Computed values

Task: estimate the LAK on r2SCAN geometries result for InP (F-43m) with Sb on 6.25% of the P sites (1.2×10²¹ cm⁻³) (periodic array of neutral dopants, at the undoped r2SCAN+rVV10 lattice, no spin-orbit coupling) (remark: the same calculation in HSE06 missed its lab check).
Answer: computed change in the band gap on doping (between the host-like band edges) -0.082 eV

Q: What does r2SCAN+rVV10 give for ZrCl₄ on α-cristobalite SiO₂ (101) with 4.9 Si-H groups per square nanometre (coverage 0.61 per nm², intact) (remark: not checked against measurements)?
A: The adsorption energy (negative if bound) is -0.40 eV.